gallium zinc oxide (amorphous, 1 Ga per 2 Zn), Zn atom (bonded to 4 O; to 5 O without the defect; 2.30 Å from the defect) at an O vacancy holding two H (charge +2; as one H on metal and a hydroxyl; the missing O was bonded to 2 Ga and 1 Zn; nearest metals Ga at 1.8 Å, Ga at 1.9 Å, Zn at 2.3 Å, Zn at 2.7 Å and Zn at 3.6 Å) by r2SCAN (remark: such values missed their lab check; a learned potential made the glass) => quadrupole coupling C_Q of ⁶⁷Zn 47.3 MHz, field-gradient asymmetry η 0.45
non-crystalline In–Ga–Zn oxide with [In]:[Ga]:[Zn] = 1:3:2, Zn atom (bonded to 5 O at 1.95 to 2.26 Å), melt-quench model no. 3, without defects by LAK on r2SCAN geometries (remark: such values missed their lab check; a learned potential made the glass) => quadrupole coupling C_Q of ⁶⁷Zn 19.3 MHz